Simulation summary

## Cu₄Ag₃ [R-3m], (11-20) surface, 4.1 Å film
WC results
remark: doubtful: the k-mesh, or the interpolation on it, may be too coarse
density of states within about 0.2 eV of the Fermi level: 0.267 states/eV per atom

## AgCu2Al [P4mm]
DFT-PBEsol results
bulk modulus: 135 GPa

## α-dimagnesium tricarbide, (0 0 1) surface, 7.4 Å film
MS-PBEl results
electron affinity: 2.22 eV

## vanadium(III) oxyfluoride (VOF) [P4₁2₁2], neutral Li at an interstitial site, 24-atom cell, from the pure elements
DFT-r2SCAN results
formation energy: -0.85 eV